SCAN run on AlHf2NbO8 in I-4m2 finished: onset of strong absorption (10 per μm) = 4.509 eV, reflectance at 589 nm = 13.59 %, refractive index at 589 nm = 2.167, extinction coefficient at 589 nm = 0.000, refractive index at 193 nm = 2.696, extinction coefficient at 193 nm = 0.782
r2SCAN0 run on SiH4 in C2/c, at 4 GPa finished: onset of strong absorption (10 per μm) = 8.500 eV, extinction coefficient at 589 nm = 0.000, extinction coefficient at 193 nm = 0.000
r2SCANh run on K2Au2HfTe4 in C222 finished: onset of strong absorption (10 per μm) = 2.196 eV, reflectance at 589 nm = 31.67 %, refractive index at 589 nm = 3.538, extinction coefficient at 589 nm = 0.339, refractive index at 193 nm = 2.145, extinction coefficient at 193 nm = 1.438
HSE06 run on Li8WSe3O16 in P2 finished: onset of strong absorption (10 per μm) = 5.012 eV, reflectance at 589 nm = 8.773 %, refractive index at 589 nm = 1.842, extinction coefficient at 589 nm = 0.000, refractive index at 193 nm = 1.983, extinction coefficient at 193 nm = 0.505
B3LYP run on Pb2Li2STeF2 in P4mm finished: onset of strong absorption (10 per μm) = 3.827 eV, reflectance at 589 nm = 19.71 %, refractive index at 589 nm = 2.597, extinction coefficient at 589 nm = 0.000, refractive index at 193 nm = 1.861, extinction coefficient at 193 nm = 2.055
DD-PBE0 run on TlHgF3 in Pm-3m finished: onset of strong absorption (10 per μm) = 6.132 eV, reflectance at 589 nm = 7.158 %, refractive index at 589 nm = 1.731, extinction coefficient at 589 nm = 0.000, refractive index at 193 nm = 2.798, extinction coefficient at 193 nm = 0.897
HSE06 run on chalcopyrite MgSiAs2 in I-42d, shear strain of +0.75% between the [100] and [001] directions finished: onset of strong absorption (10 per μm) = 3.014 eV, reflectance at 589 nm = 27.14 %, refractive index at 589 nm = 3.175, extinction coefficient at 589 nm = 0.001, refractive index at 193 nm = 1.842, extinction coefficient at 193 nm = 2.545
ωB97X run on Zn5CdGeO8 in Immm finished: onset of strong absorption (10 per μm) = 9.004 eV, reflectance at 589 nm = 6.870 %, refractive index at 589 nm = 1.710, extinction coefficient at 589 nm = 0.000, refractive index at 193 nm = 1.834, extinction coefficient at 193 nm = 0.000